Simulation summary

r2SCAN run on amorphous In-Ga-Zn oxide (In:Ga:Zn = 2:1:2), In atom (bonded to 5 O; 3.29 Å from the defect) at interstitial H (charge +1; as a hydroxyl; nearest metals Ga at 2.3 Å, Zn at 2.4 Å, Ga at 2.5 Å, Ga at 2.9 Å and In at 3.3 Å) (remark: not checked against measurements; a learned potential made the glass; includes a lasting rearrangement of the glass; without the cell's charged background, about 0.2 eV higher per unit of positive charge; with the core hole its sign may differ) finished: initial-state In 1s binding-energy shift (relative to its element's mean in the defect-free film) = -0.21 eV, initial-state In 1s binding-energy shift (relative to the same atom without the defect) = 0.00 eV
HSE06-D3(BJ)//r2SCAN+rVV10 run on clean Ge(001)-2×1, reaction BH3(g) → BH2* + H* (dissociative adsorption; BH2 goes to the Ge atom and H to the Si atom) at the two atoms of one dimer (bare Ge and bare Si), 2.56 nm² cell (remark: r2SCAN+rVV10 missed its lab check on barriers; other bonds change too) finished: reverse barrier = 0.28 eV
r2SCAN+rVV10 run on amorphous Si2N2O, reaction Si-O + HCl → Si-Cl + H-O of one molecule with one Si-O bond, at the bond with the lowest transition state found (remark: barely checked against measurements; a learned potential made the glass; probably about 0.2 eV too low, to judge by coupled cluster on molecules; the molecule may have easier ways to react; the attacked bond doesn't fully break) finished: activation barrier (from the molecule's lowest state beside the bond) = 0.39 eV
r2SCAN+rVV10 run on α-cristobalite SiO2(101) surface with 4.9 single silanol groups per nm², C atom (bonded to 2 H, C and In; one of 3 alike) of intact adsorbed InEt3, adsorbed at a surface density of 0.61 × 10¹⁴ per cm² finished: bond length C-H = 1.09 Å, bond length C-C = 1.53 Å, bond length C-In = 2.19 Å, height above the adsorbate-free surface's top heavy atom = 2.9 Å
PBEsol run on P21/c phase of ZrO2, in-plane lattice fixed to the polar phase's (001) plane at +1% biaxial strain, most stable orientation of this phase (remark: not checked against measurements) finished: mean static permittivity (at fixed strain) = 21.5, static permittivity normal to the film (at fixed strain, with its long axis along the film's normal and its twofold axis in the film's plane) = 17.4, mean optical permittivity = 5.34, lowest principal static permittivity (at fixed strain) = 17.2, middle principal static permittivity (at fixed strain) = 23.1, highest principal static permittivity (at fixed strain) = 24.1
ωB97M-V//ωB97X-D3(BJ) run on gaseous ZrCl(NMe2), name: chloro(dimethylamido)zirconium (remark: a ground state's spin is unsure) finished: Zr 5s share of the orbital emptied by vertical ionization = 52 %, Zr 4d share of the orbital emptied by vertical ionization = 39 %, share of the orbital emptied by vertical ionization that lies outside the free atoms' occupied shells = 6 %, root-mean-square radius of the orbital emptied by vertical ionization = 1.9 Å
r2SCAN ΔSCF on r2SCAN+rVV10 geometries run on amorphous HfO2 with 6.7 OH per nm², C atom (bonded to 2 H, N and C) of intact adsorbed BuNH2, coverage 0.84 per nm² (remark: not checked against measurements; one small patch, and a learned potential made the glass) finished: core-level C 1s binding-energy shift (relative to C bonded to 2 H, N and C in gaseous BuNH2) = -0.61 eV, initial-state part of the C 1s shift (relative to C bonded to 2 H, N and C in gaseous BuNH2) = 0.72 eV, final-state (screening) part of the C 1s shift (relative to C bonded to 2 H, N and C in gaseous BuNH2) = -1.33 eV
r2SCAN+rVV10 run on Cu(100) bearing 1.0 terrace H per nm², etch step *Cu + *H → CuH(g) (the Cu is an adatom, and takes H from the terrace), surface unit cell of 1.01 nm² finished: Cu-H distance at the transition state (a bond that the reaction forms) = 2.18 Å, Cu-H distance at the transition state (a bond that the reaction breaks, shorter of two) = 1.73 Å, Cu-H distance at the transition state (a bond that the reaction breaks, longer of two) = 2.31 Å, lower bound on the transition state's imaginary frequency = 513 cm-1
r2SCAN run on amorphous In-Ga-Zn-O (In:Ga:Zn = 3:1:2), Zn atom (bonded to 4 O at 1.92 to 2.00 Å), defect-free, melt-quenched sample 5 (remark: such values missed their lab check; a learned potential made the glass) finished: quadrupole coupling C_Q of ⁶⁷Zn = 24.3 MHz, field-gradient asymmetry η = 0.75
ωB97M(2)//PBE0-D3(BJ) run on gas-phase reaction V(NHMe)4 → VH(NHMe)3 + HN=CH2 (remark: not checked against measurements; the saddle lies below the separated products) finished: activation enthalpy at 298 K (one step) = 180.4 kJ/mol
B2GP-PLYP-D3(BJ)//ωB97X-D3(BJ) run on gas-phase atomization of CrF to Cr + F (remark: not checked against measurements) finished: bond dissociation energy at 0 K = 4.83 eV
HSE06 run on a-SiO2 on a-InGaZnO4, Si atom (bonded to 4 O at 1.61 to 1.65 Å; 0.2 Å into the amorphous SiO2 from the interface) in a stack (remark: one small model of the interface) finished: intrinsic-atomic-orbital (IAO) charge of Si (ground state) = 1.76 e
rev-vdW-DF2 run on the reaction Ru(acac)2(CO)2* + H* → Ru(acac)(CO)2* + Hacac* on Ru(10-15), Hacac: acetylacetone (enol), acac: acetylacetonate (remark: this method missed its lab check; a lower path, on which other bonds change too, may exist; only an estimate, as no saddle converged) finished: activation barrier from the separately adsorbed reactants = 0.50 eV
transition-state theory on r2SCAN-D4//PBE0-D3(BJ) with Lindemann falloff run on the gas-phase reaction Co(iPr-amd)2 → CoH(iPr-amd) + CH3CH(CH3)NC(CH3)NC(CH3)CH3, iPr-amd: N,N'-diisopropylacetamidinate (remark: the same calculation in ωB97M-V missed its lab check on main-group rates; the saddle lies below the separated products) finished: log10 of the rate constant in s⁻¹ (300 °C, in 100 Pa of N2) = -0.9
r2SCAN+rVV10 run on RuAl(110) with a terrace Cl coverage of 1.0 nm⁻², etch step *AlCl + *Cl → AlCl2(g) (the Al is an adatom, and takes Cl from the terrace), surface unit cell of 1.00 nm² (remark: not checked against measurements; a higher saddle may lie on the way; r2SCAN+rVV10's magnetism here may be an artefact; the open-shell product is less sure) finished: overall barrier (largest rise from any state to a later one, desorption included) = 3.95 eV
rev-vdW-DF2 run on otherwise H-covered Si(110), band of the umbrella of SiH3 bonded to Si (one mode per cell) at the reacting site after the step SiH3Cl(g) → SiH3* + Cl* (at two bonded surface atoms (bare Si and bare Si)), 1.3 nm² cell (remark: the product may have lower forms) finished: harmonic wavenumber = 834 cm-1
LDA run on (Be + W)-doped rutile TiO2 (8-f.u. cell, Ti sites substituted with 1 Be and 1 W), most stable of the configurations tested, unstressed P1 structure, axes as in ideal rutile with a ≤ b (remark: the same calculation in r2SCAN+rVV10 missed its lab check; the rutile cell is partly reconstructed; the cell is polar, so this may be a frozen ferroelectric's response; undoped rutile TiO2 comes out much too soft) finished: soft-mode frequency along a = 206 cm-1, soft-mode frequency along b = 139 cm-1, soft-mode frequency along c = 264 cm-1, soft-mode share of the ionic permittivity along a = 0.14, soft-mode share of the ionic permittivity along b = 0.43, soft-mode share of the ionic permittivity along c = 0.17
PBEsol + defect scattering theory run on OsAl in Pm-3m, no. 221, aluminum vacancy (remark: not checked against measurements; spin-orbit coupling would change it) finished: residual resistivity in the dilute limit = 5.62 μΩ cm per at.%
ωB97M-V//ωB97X-D3(BJ) run on the gas-phase dissociative electron attachment e⁻ + CF3CHFCF3 → i-C3F7⁻ + H, parent molecule: 1,1,1,2,3,3,3-heptafluoropropane (remark: not checked against measurements) finished: thermochemical threshold energy at 0 K = 1.74 eV
r2SCAN run on TiC in Fm-3m, no. 225, copper diffusion via vacancies, on the C sublattice, in a pair with one C vacancy finished: Bader charge of Cu (at the transition state) = -0.58 e, magnetic moment of Cu (at the transition state) = 0.0 μB, relaxation volume (at the transition state) = 15.0 Å³, shortest Cu-C distance (at the transition state) = 2.04 Å, shortest Cu-Ti distance (at the transition state) = 2.30 Å
r2SCAN run on amorphous-phase InGaZnO4, O vacancy (charge +1; the missing O was bonded to 1 In, 1 Ga and 2 Zn; nearest metals Ga at 1.9 Å, Zn at 2.2 Å, Zn at 2.3 Å, In at 2.4 Å and Zn at 3.3 Å) (remark: not checked against measurements; a learned potential made the glass; it may ionize in a larger cell; this form is never the stable one in HSE06) finished: standard deviation of the whole ESR pattern from In, Ga and H hyperfine splittings = 69.6 mT, standard deviation of the whole ESR pattern from In, Ga and H hyperfine splittings (without the nucleus that adds most) = 29.2 mT, participation ratio of the spin (as a share of a cell of about 170 atoms) = 0.049
RPBE//rev-vdW-DF2 run on NH3* adlayer on TiSi(210) (Si termination, b < c < a), 0.97 nm² surface supercell (remark: not checked against measurements) finished: mean adsorption energy per adsorbate (negative if bound) (7.2 per nm²) = -0.08 eV, mean adsorption energy per adsorbate (negative if bound) (8.2 per nm²) = 0.04 eV
ωB97M-V//ωB97X-D3(BJ) run on pre-reactive complex for gas-phase ligand exchange between TaI5 and Al(C2H5)3 to form Ta(C2H5)I4 and Al(C2H5)2I, multiplicity: singlet (remark: not checked against measurements) finished: enthalpy at 298 K relative to the separated reactants = -40.0 kJ/mol
ωB97M-V//ωB97X-D3(BJ) run on gas-phase reaction GeHBr⁻ → GeH⁻ + Br (remark: not checked against measurements) finished: dissociation energy at 0 K = 3.67 eV
optB88-vdW//rev-vdW-DF2 run on SiH3N(CH3)2 on the Si-terminated (10-12) surface of TaSi2 (remark: the same calculation in rev-vdW-DF2 missed its lab check on binding energies; some starts fell apart, so it may be short-lived) finished: harmonic free energy of adsorption at 10 Pa (200 °C) = -0.01 eV, harmonic free energy of adsorption at 10 Pa (300 °C) = 0.29 eV, harmonic free energy of adsorption at 10 Pa (400 °C) = 0.59 eV
rev-vdW-DF2 run on pristine Mo(110), ordered monolayer of the sulfonic acid C18H38O3S (R-SO3H → RSO3* + ½ H2, R = octadecyl), 2-molecule cell, 4.09 molecules/nm² (remark: this kind of calculation missed its lab check; such tilts were far too large) finished: mean tilt of the tails from the surface normal = 45 degrees
r2SCAN+rVV10 with HSE06 band edges run on zinc-blende InP in F-43m, interstitial Cu, with the pure elements as reservoirs (remark: a lower state may be missing; not checked against measurements) finished: formation energy with Fermi level in mid gap = 1.03 eV, most stable charge with Fermi level in mid gap = 1 e
r2SCAN run on beta-Si3N4 in P63/m, C on Si's site next to Ge on Si's site, charge 0, Cs symmetry finished: mean distance from C to 4 N neighbours (for the defect's C) = 1.533 Å, net spin moment = 0 μB
PBEsol run on Ru_n cluster (n = 6) adsorbed on a 1T-phase HfS2 monolayer, best structure from the search, no reaction with the substrate (remark: the same calculation in r2SCAN+rVV10 missed its lab check; a larger cell may hold a lower, longer shape; rests on an intact structure that is metastable against reacting with the surface; the flat form isn't level) finished: binding energy per atom against isolated adatoms (positive if bound) = 0.15 eV, energy to detach one atom as an isolated adatom = -0.77 eV, energy per atom relative to the bulk metal = 1.92 eV, binding energy per atom against free atoms (positive if bound) = 5.85 eV, energy to split into adsorbed clusters of 3 and 3 atoms = -1.44 eV
rev-vdW-DF2 run on Co(iPr-amd)2 adsorbed on Co/Si-terminated CoSi(100), iPr-amd: N,N'-diisopropylacetamidinate (remark: close to its periodic image, so may depend on the cell's size) finished: longest Co-N bond length within the adsorbate = 2.19 Å
HSE06 on r2SCAN geometries run on amorphous In-Ga-O with In:Ga = 1:5, In atom (neighbours O at 2.08, 2.12, 2.14, 2.23 and 2.25 Å; nearest metal Ga at 3.09 Å; 5.1 Å from the defect) at an O vacancy (charge +1; the missing O was bonded to 3 Ga; nearest metals Ga at 1.8 Å, Ga at 2.2 Å, Ga at 2.2 Å, Ga at 2.7 Å and Ga at 3.4 Å) (remark: a learned potential made the glass; this form is never the stable one in HSE06) finished: net s spin on the atom (in its PAW sphere) = 0.003 electrons, net p spin on the atom (in its PAW sphere) = 0.001 electrons, net d spin on the atom (in its PAW sphere) = 0.001 electrons
r2SCAN + Landauer transport run on the Σ59 (7-13)[11-2] symmetric tilt grain boundary in rock-salt TaC (remark: this method missed its lab check on pure metals' clean boundaries; may not be converged) finished: specific resistance = 1.37 fΩ m², mean electron reflection probability = 59.0 %, Landauer conductance per area = 0.4306 ×10¹⁵ S/m²